Simulation summary

Task: estimate the r2SCAN result for SrCaLaBiO6 in P-4n2.
Answer: formation energy -2.56 eV per atom

Task: estimate the r2SCAN+U result for SrMn2F6 in P-31m.
Answer: formation energy -3.35 eV per atom

Task: estimate the r2SCAN result for BaGeV2O8 in C2/m.
Answer: formation energy -2.59 eV per atom

Task: estimate the r2SCAN+rVV10 result for BaSn₂S₃ in P2₁/m, No. 11.
Answer: formation energy -1.20 eV per atom

Task: estimate the r2SCAN result for K₂Pb(SO₄)₂ in R-3m, No. 166.
Answer: formation energy -1.85 eV per atom

Q: What does r2SCAN+rVV10 give for LiBiO₂ in Ibam, No. 72?
A: The formation energy is -1.64 eV per atom.

Q: What does r2SCAN+rVV10 give for ordered Mg₀.₅Cd₀.₅Se in Pmc2₁, No. 26?
A: The formation energy is -1.09 eV per atom.

Q: What does r2SCAN give for TiSi₂O₆ in C2/c, No. 15?
A: The formation energy is -3.10 eV per atom.

Task: estimate the r2SCAN result for gamma-CaSO₄ in P6₄22, No. 181.
Answer: formation energy -2.38 eV per atom
Measurements on it find a formation enthalpy of -335.52 kcal/mol (soluble form β, 298 K).

Q: What does r2SCAN+U give for CeNbO4 in C2/c?
A: The formation energy is -3.51 eV per atom.

Q: What does r2SCAN give for CuCdVO4 in Cmcm?
A: The formation energy is -1.79 eV per atom.

Q: What does r2SCAN give for Ba₃P₁₄ in P2₁/c, No. 14?
A: The formation energy is -0.63 eV per atom.

Task: estimate the r2SCAN result for Chevrel-phase Mo₃S₄.
Answer: formation energy -0.79 eV per atom

Task: estimate the r2SCAN result for RbNbB₂O₆ in Pmn2₁, No. 31.
Answer: formation energy -2.70 eV per atom

Q: What does r2SCAN give for RbSc3F10 in Pmma?
A: The formation energy is -4.12 eV per atom.

Task: estimate the r2SCAN+rVV10 result for Ag₂SiSe₃ in Cc, No. 9.
Answer: formation energy -0.32 eV per atom